CuPt-ordered In<sub>0.5</sub>Ga<sub>0.5</sub>P (R3m), bands: hse06, direction: fastest, kelvin: 600, field: 100, length: 50 / ensemble Monte Carlo (on r2SCAN's valleys corrected by HSE06) / mean velocity of electrons over their first 50 nm at 100 kV/cm and 600 K: 2.93 10⁷ cm/s / electron mobility along the field by Monte Carlo at 600 K: 1100 cm²/(V s)
zinc beryllium oxide (ZnBe<sub>4</sub>O<sub>5</sub>) (P2<sub>1</sub>), bands: hse06, direction: fastest, kelvin: 600, field: 100, length: 50 / ensemble Monte Carlo (on r2SCAN's valleys corrected by HSE06) / mean velocity of electrons over their first 50 nm at 100 kV/cm and 600 K: 0.36 10⁷ cm/s / electron mobility along the field by Monte Carlo at 600 K: 40 cm²/(V s)
wurtzite MgS, bands: hse06, direction: fastest, kelvin: 600, field: 100, length: 50 / ensemble Monte Carlo (on r2SCAN's valleys corrected by HSE06) / mean velocity of electrons over their first 50 nm at 100 kV/cm and 600 K: 0.68 10⁷ cm/s / electron mobility along the field by Monte Carlo at 600 K: 79 cm²/(V s)